First-principles data

* KY2CuS4 (space group Cmcm): r2SCAN meta-GGA highest LO frequency of the IR-active modes 341 1/cm
* 1T-tin(IV) selenide (space group P-3m1): r²SCAN and r²SCAN+rVV10 highest LO frequency of the IR-active modes 259 1/cm
* BaCuZn2F8 (space group P-1): r²SCAN and HSE06 highest LO frequency of the IR-active modes 537 1/cm
* Bi2CuMnO6 (space group C2): r²SCAN+U and HSE06 highest LO frequency of the IR-active modes 651 1/cm